Simulation summary

DFT (r2SCAN) run on amorphous InGaZnO4 of low density (5.53 g/cm³), In atom (bonded to 6 O; 3.51 Å from the defect) at an O vacancy holding one H (charge -1; as H on metal; the missing O was bonded to 2 In and 1 Zn; nearest metals In at 2.0 Å, In at 2.1 Å, Zn at 2.7 Å, Zn at 3.5 Å and In at 3.6 Å) (remark: not checked against measurements; a learned potential made the glass; it may ionize in a larger cell; metals trap two of the electrons, and in HSE06 such forms are almost never as stable as charge +1; without the cell's charged background, about 0.2 eV higher per unit of positive charge; with the core hole its sign may differ) finished: initial-state chemical shift of the In 1s binding energy from its mean in the defect-free film = 0.46 eV, defect-induced initial-state shift in the In 1s binding energy of the same atom = 0.11 eV